PBEsol run on Fr2ZnCdSbAs [Cm, no. 8] finished: mean distance from As to its 3 nearest neighbours = 2.554 Å, mean distance from Sb to its 3 nearest neighbours = 2.710 Å
r2SCAN run on B3AlNAs2P [Amm2] finished: mean distance from As to its 3 nearest neighbours = 2.045 Å
r2SCAN+D3(BJ) run on ScAsS3 [P21/m, no. 11] finished: mean distance from As to its 3 nearest neighbours = 2.366 Å
r2SCAN+D3(BJ) run on As2PTe3 [Cm] finished: mean distance from As to its 3 nearest neighbours = 2.708 Å, mean distance from P to its 3 nearest neighbours = 2.622 Å